r2SCAN + spin-orbit coupling gives Na3Ag3MgBr8 (sodium silver magnesium bromide) (R-3m) a valence spin splitting of 0.00 meV, a valence spin splitting coefficient α of 0.00 eV Å, a conduction spin splitting of 0.00 meV and a conduction spin splitting coefficient α of 0.00 eV Å.

r2SCAN + spin-orbit coupling gives Na2Sn2S3 (sodium tin sulfide) (Cm) a valence spin splitting of 0.00 meV and a conduction spin splitting of 4 meV.